Computed values

At the PBE level, the (001) Ag2CO3 surface (P21/m) (film thickness 9.8 Å) shows an E_vac − E_CBM of 5.13 eV.
According to PET-MAD-S 1.6 (machine-learned potential), the (11-20) surface of WMoN (R3m) (5.7 Å film) has a surface energy per unit area of 3.21 J/m^2.
According to PBEsol, the neutral point defect V_W in a sheet of WMoSe4 (36-site supercell) (remark: doubtful) has a M_tot per cell of 2.002 μB.
According to PBE, Ba3PbTi4O12 (I4mm) has an E_f of -2.91 eV/atom.
At the r2SCAN level, VCr2O6 (P42/mnm) shows a largest atomic spin magnetic moment of 2.402 μB.
According to PBE, a nanosheet of W2Mo2Se6TeS (remark: doubtful: it includes the strain energy of another functional's geometry) has a mixing energy relative to isostructural WMoSe3Te and WMoSe3S sheets of -2.472 meV per atom.
At the SevenNet-0 (machine-learned potential) level, Cu2NiO4 (Imma) (remark: doubtful: it relaxed to a cell whose proportions differ from the given one's by over 8%) shows a transverse acoustic velocity vT in polycrystalline form of 1.829 km s⁻¹ and a Debye temperature (elastic) of 285.2 K.
At the WC level, the (11-20) SnGe2SSe2 surface (P3m1) (film thickness 7.9 Å) (remark: doubtful: it includes the strain energy of another functional's geometry) shows a surface energy per unit area of 0.29 J/m^2.
At the rev-vdW-DF2 level, a slab model of the (11-20) surface of MoB2 (roughly 11 Å in thickness, outermost Mo sites occupied by Nb) shows a density of states N(E) averaged over approximately EF ± 0.2 eV of 0.440 states/eV per atom.
According to PBEsol, Sb4Se3Te3 (C2/m) has a unit cell dimension a of 19.54 Å, a lattice parameter b of 4.146 Å, a length of lattice vector c of 7.184 Å, a ρ of 6.356 g/cm3, an average nearest-neighbor distance ⟨dNN⟩ of 2.886 Å and a lattice angle β of the conventional cell of 96.58 °.
As measured, AlSb (F-43m) has a density of 4.22 g/cm³ (zincblende). According to PBEsol, AlSb has a ρ of 4.208 g/cm3, an average nearest-neighbor distance ⟨dNN⟩ of 2.671 Å and a mean bond length at the Al site for 4-fold coordination of 2.671 Å.
According to PBEsol, a neutral In vacancy in InGaAl2N4 (P-42m) (64-atom cell, from the pure elements) has an E_f of 6.01 eV.